Simulation summary

1. hexagonal NbWS₄ (niobium tungsten sulfide) (P6̄m2), biaxially strained by -0.5% in the (0001) plane: PBE+D3(BJ) (remark: without LO-TO splitting) highest-frequency Γ mode without LO–TO splitting 423 cm^-1